Simulation summary

crystal & system & theory & uniaxial stress, positive in tension [GPa] \\
\hline
CuAu-ordered AlCuSe$_{2}$ & +1.6% uniaxial strain along [110], other dimensions held & vdW-DF-cx & 1.081 \\